DFT results

Within transition-state theory on rev-vdW-DF2//r2SCAN+rVV10, the reaction O-H* + WCl5 → O-WCl4* + HCl on amorphous SiO$_2$ with a methylated surface, used as a model of SiOCH, having 2.8 Si-CH$_3$ and 1.4 OH per square nanometer (1.45 nm² cell, gas at 10 Pa) (remark: this method missed its lab check on sticking probabilities; one patch of a glass that a learned potential made; the slab may have a lower form) is found to have a Arrhenius activation energy of the reaction from the adsorbed state (250 °C) of 0.45 eV, a log10 of the rate constant of the reaction from the adsorbed state in s⁻¹ (250 °C) of 8.1, a log10 of the reverse rate constant in s⁻¹ (250 °C) of 9.0 and a log10 of the reaction probability per collision (250 °C) of -3.3.